When the (10-10) face of Y3RuGa3Ge2 [P-62m] (d_slab = 17.9 Å) is calculated with LDA, the calculated band gap is 0.00 eV.
We ran PBEsol on BaCaHgBi2 [Cmc21] and found that its minimum optical phonon frequency ω_min at the Γ point (imaginary modes negative) is 30.46 cm⁻¹.
When the (010) face of KZrSe2F [P21/m] (d_slab = 5.7 Å) is calculated with PBEsol, the electron affinity is 3.96 eV.
We ran HSE06 on the (11-20) face of Sc4Pt3Ga [R-3m] (d_slab = 9.3 Å) and found that its E_vac − E_F is 3.67 eV.
When the Sb_P defect in SrRhPF [P4/nmm] (on 1 of 8 sublattice sites) is calculated with r2SCAN, the cell parameter a is 4.077 Å, the unit cell dimension c is 8.627 Å, the avg. dopant–NN distance (4 neighbors) is 2.615 Å and the ΔV_atom/V_atom is 2.180 %.
We ran HISS on the (010) face of Zn3SSe2 [Cc] (d_slab = 17.6 Å) and found that its calculated smallest direct gap is 3.266 eV.
When the (10-10) surface of La2Cu3Al [P63/mmc] (4.8 Å film) is calculated with PBEsol, the E_vac − E_F is 2.53 eV.
We ran LDA on Si4Ge3Sn [Pmm2] (+4.5% biaxial strain in the (010) plane ({110} of the parent cubic lattice)) and found that its calculated gap between the highest occupied and lowest unoccupied levels is 0.000 eV.
When the (010) surface of Y4Co4Ga [C2/m] (6.0 Å film) is calculated with HSE06, the average DOS within approximately ±0.2 eV of the Fermi level is 0.420 states/eV per atom, the spin polarization near E_F is 1.07 % and the largest local magnetic moment (spin contribution) is 1.928 μB.
When the (10-10) face of Ca3Mg3In2Ga [P-62m] (d_slab = 13.7 Å) is calculated with HSE12 (remark: doubtful), the average DOS within approximately ±0.2 eV of the Fermi level is 0.399 states/eV per atom.
We ran HSE06 on the C_As defect (site 2 of 3) in In6N2PAs3 [P1] (on 1 of 6 sublattice sites) and found that its substitutional energy is 3.51 eV.
We ran PBEsol on the (110) face of NiCu4 [I4/m] (d_slab = 7.9 Å) and found that its specific surface energy is 2.11 J m-2.